PbCuAsO4 [#2] by r2SCAN+U => bulk modulus 31 GPa
ZrMnAl [#38] by r2SCAN => bulk modulus 98 GPa
CuIn3P2Te2 [#115] by r2SCAN => bulk modulus 58 GPa
TiPd2Al3 [#123] by r2SCAN => bulk modulus 149 GPa
Ho3Cu4Ge4 [Immm] by r2SCAN => bulk modulus 110 GPa
Ni5GaAs [#123] by r2SCAN => bulk modulus 190 GPa
CdPdTeO6 [#163] by r2SCAN+rVV10 => bulk modulus 138 GPa
Rb2VF6 [#139] by r2SCAN => bulk modulus 20 GPa